| compound | symmetry | method | result |
|---|---|---|---|
| monoclinic F8H2K2Rh | P2_1/c | r²SCAN shifted to the HSE06 gap | n(0) 1.51; high-frequency dielectric constant 2.29; real part of the complex refractive index at 589 nm 1.54; Δn (long-wavelength limit) 0.074; birefringence Δn at 589 nm 0.099; energy at which direct absorption first reaches 1 per micrometre 2.63 eV |
| hexagonal Cu3MnPd3 | P6_3/m | r2SCAN meta-GGA | magnetic moment per atom 0.66 μ_B/atom |
| monoclinic Ba5Bi4Sr | C2/m | r²SCAN+rVV10 | elastic modulus c44 9.2 GPa; elastic modulus c55 8.3 GPa; elastic modulus c66 14.9 GPa; elastic modulus c15 1.6 GPa; elastic modulus c25 -0.7 GPa; elastic modulus c35 1.1 GPa |
| orthorhombic Al8Co2Rh | Immm | r2SCAN meta-GGA | elastic modulus c11 259 GPa; elastic modulus c12 113 GPa; elastic modulus c13 98.9 GPa; elastic modulus c22 169 GPa; elastic modulus c23 115 GPa; elastic modulus c33 234 GPa |